Simulation summary

Formula, Symmetry, Functional, Energy difference ΔE (non-polar reference minus polar structure) [meV atom⁻¹]
CoAsO4, No. 109, r2SCAN+U, 552
Cu2MgSiSe4, No. 31, r2SCAN, 226
Mg3CrN4, Pmn21, r2SCAN, 191
BaZnTe2O7, No. 40, r2SCAN, 184
Cu3PSe4, Pmn21, r2SCAN, 177
BaSi2As2, No. 105, r2SCAN+rVV10, 121
La2Se2S, No. 36, r2SCAN+rVV10, 108
AgBiCr4O14, I4, r2SCAN, 514
FeAsSe, No. 4, r2SCAN, 343
SrAg2SnSeS3, No. 1, r2SCAN+rVV10, 219
CsIO3, No. 160, r2SCAN, 417
W2MoS6, No. 156, r2SCAN+rVV10, 91.0
La2BiO5, No. 5, r2SCAN, 56.4
wurtzite AlP, No. 186, r2SCAN, 314
2H-SiC, -, r2SCAN, 485
WMo2S6, P3m1, r2SCAN+rVV10, 98.1
B4C, No. 8, r2SCAN, 550
Mo3Se4S2, No. 156, r2SCAN+rVV10, 81.8
Au2O(SeO3)2, No. 32, r2SCAN+rVV10, 316
ordered Mg0.5Hg0.5S, No. 156, r2SCAN, 97.7
AgNO2, No. 44, r2SCAN+rVV10, 979
Sr2YAlTe5, Cmc21, r2SCAN+rVV10, 154
NaO3, No. 44, r2SCAN, 661
SrAlGeH, P3m1, r2SCAN, 77.8